First-principles data

hybrid DFT (HSE06) run on rutile TiO2, Li in an interstitial position (remark: a lower state may be missing; a further charge may be stable; this method missed its lab check) finished: highest stable charge state = 1 e, lower limit of the stable charge states = 0.00 e